DFT results

1. 1 ML H(fcc)/Ru(0001), surface Ru atom (bonded to 2 H and 9 Ru, and to F of the adsorbate; level with the adsorbate-free surface's top heavy atom; one of 3 alike) beside reacted F2 (split into HF (with H from the slab, with no bond to the surface) and F (on Ru)), adsorbate coverage of 0.99 per nm²: r²SCAN on r²SCAN+rVV10 geometries (remark: other products may be lower) Bader charge of Ru (ground state) 0.27 e, Bader charge of Ru (with the core hole, counting its charge) -0.05 e